crystal	system	functional	length of its Si-Si bond to the surface (before the kick) [Å]	mean Si-F bond length within the group (before the kick) [Å]	total Bader charge of the group (before the kick) [e]
Si(111), with one H on each top Si atom, then modified (added HF: 3.5 per nm²)	recoil ejection of SiF3 from the surface, kick along the outward normal to the group SiF3 as a whole, which has 1 Si-Si bond to the surface and whose Si lies 0.93 Å below the highest atom, 1.15 nm² cell at 0 K	r2SCAN	2.32	1.59	-0.42